Computed values

With r2SCAN+rVV10, we obtain for the reaction [C4H11O3Si]* + Mo(CO)6 → [C4H11O3Si]Mo(CO)5* + CO at a full inhibitor layer of butyltrihydroxysilane (bound by Si(nBu)(OH)3 → SiC4H11O3* + ½ H2; 5.6 per nm²) on clean TiN(100) surface (in-plane cell area 1.78 nm²) (remark: not checked against measurements; from a constrained structure, not a true saddle) a transition-state energy referenced to the reactants at infinite separation of 6.13 eV and a ΔE‡ (from the adsorbed state) of 6.45 eV.

With optB88-vdW//r2SCAN+rVV10, we obtain for the reaction Ru(EtCp)2 → C14H17Ru* + H* (by C-H scission; Ru(EtCp)2 = bis(ethylcyclopentadienyl)ruthenium) at a full inhibitor layer of (diethylamino)trimethylsilane (bound by SiMe3(NEt2) → SiC7H18N* + ½ H2; 1.9 per nm²), less one molecule per cell, on Ru(0001) (clean surface) (in-plane cell area 1.57 nm²) (remark: not checked against measurements; an unconfirmed saddle; the inhibitors move aside, over an unknown barrier) a transition-state energy referenced to the reactants at infinite separation of -1.35 eV, a ΔE‡ (from the adsorbed state) of 0.98 eV and a change in transition-state energy on inhibition, inhibited minus uninhibited, most favourable site on each surface of 0.33 eV.